Simulation summary

r²SCAN+rVV10 run on free-standing 6-cation-layer (011̄1) slab of hexagonal P-3m1 La₂O₃, 2 added peroxo O on every face per 55 Å² cell, 2×1 surface cell, indices w.r.t. the 3.9 × 3.9 × 6.1 Å cell (remark: not checked against measurements; the k-mesh can miss a band edge) finished: ionization energy averaged over both surfaces = 5.84 eV, electron affinity averaged over both surfaces = 1.90 eV, calculated energy band gap (counting any surface states) = 3.94 eV